According to r²SCAN, the (221) surface of Co3Pt5 (space group Cmmm) (ending in Co3Pt5 over Co3Pt5) has a vacuum work function of 5.18 eV.
At the r2SCAN with HSE06 band edges level, Mg on Al's site in CuAlSeS (space group I212121) (in the growth that favours it most) shows a defect formation energy at the valence band maximum (q = 0) of 1.18 eV and a defect formation energy at the valence band maximum (q = -1) of 1.33 eV.
At the r²SCAN level, a self-localized hole in cubic K2LiGaF6 (space group Fm-3m) shows an EST of 1.59 eV, a level position above the VBM of 4.34 eV and a structural distortion energy ΔE_dist of 2.75 eV.
At the r²SCAN level, the (0 0 1) tetragonal TiCuGa2 surface (space group P4/mmm) (outermost layer half a layer of Ga, subsurface TiCu) shows a mean tensile surface stress (τ11 + τ22)/2 of 0.1 N/m.
At the HSE level, the (1 0 2) tetragonal NdMnPO surface (space group P4/nmm) (outermost layer MnO, subsurface P, from the bulk band edges) (remark: 4f levels left out) shows a CBM depth below vacuum of 2.57 eV.
At the r2SCAN with HSE06 band edges level, a Li_{Zn} center in zincite (zinc oxide) (remark: further charges may be stable) shows an unpaired electron count at charge 0 of 1 and an unpaired electron count at charge -1 of 0.00.
At the r2SCAN with HSE06 band edges level, a Ca_{Al} center in monoclinic Ca11Al14O32 (space group C2) (4c (0.02, 0.13, 0.29)) (remark: further charges may be stable) shows a trap level Et − Ev (0/-1) of 2.14 eV and a trap depth Ec − Et (0/-1) of 2.75 eV.
According to HSE, an As_{Se} center in beta-germanium diselenide (Wyckoff position 4e at (0.43, 0.17, 0.4)) has a trap level Et − Ev (+1/0) of 1.08 eV, a trap depth Ec − Et (+1/0) of 1.44 eV, a trap level Et − Ev (0/-1) of 1.45 eV and a trap depth Ec − Et (0/-1) of 1.07 eV.